Calculated properties

PBEsol predicts that Ga4AlSr (P6/mmm) (constrained to the SrMgGa4 lattice) has a ρλ along the c-axis of 21.67 10⁻¹⁶ Ω m².
r2SCAN predicts that SnAu2 (I4/mmm) has a ρλ along the c-axis of 14.83 10⁻¹⁶ Ω m².
r2SCAN gives BaCuGaSn2 (I4mm) (on the lattice of BaPtGaSn2) a ρλ along the c-axis of 28.68 10⁻¹⁶ Ω m².
r2SCAN gives Ca2RhAgN (P4/mmm) a ρλ along the c-axis of 6.747 10⁻¹⁶ Ω m².
r2SCAN gives Ag3Zn2Sr (P6/mmm) a ρλ along the c-axis of 9.147 10⁻¹⁶ Ω m².
r2SCAN gives Ni2TaSi2 (I4/mmm) a ρλ along the c-axis of 11.90 10⁻¹⁶ Ω m².
r2SCAN gives LaSnC (P4/nmm) a ρλ along the c-axis of 32.44 10⁻¹⁶ Ω m².
r2SCAN predicts that Cu2MgSrGe2 (P-3m1) (constrained to the SrMgZn2Ge2 lattice) has a ρλ along the c-axis of 18.83 10⁻¹⁶ Ω m².
r2SCAN predicts that SnPd2AgAu2 (P-4m2) has a ρλ along the c-axis of 15.21 10⁻¹⁶ Ω m².
PBEsol gives Cu4BP (P4/mmm) (constrained to the Ni4BP lattice) a ρλ along the c-axis of 6.587 10⁻¹⁶ Ω m².
PBEsol gives LaTiNiAs2 (I-4m2) (on the lattice of SrTiNiAs2) a ρλ along the c-axis of 19.78 10⁻¹⁶ Ω m².
r2SCAN gives SrCu2SiAs (I4mm) a ρλ along the c-axis of 22.43 10⁻¹⁶ Ω m².
r2SCAN gives GaSr2BaO (P4/mmm) a ρλ along the c-axis of 31.04 10⁻¹⁶ Ω m².
r2SCAN predicts that ThCr2Si2-type Ni2BaAs2 has a ρλ along the c-axis of 29.47 10⁻¹⁶ Ω m².
PBEsol predicts that Ga2Cu3Ag (P3m1) (constrained to the AgCu3Al2 lattice) has a ρλ along the c-axis of 9.667 10⁻¹⁶ Ω m².
r2SCAN gives AuMoTi (P4/nmm) a ρλ along the c-axis of 16.65 10⁻¹⁶ Ω m².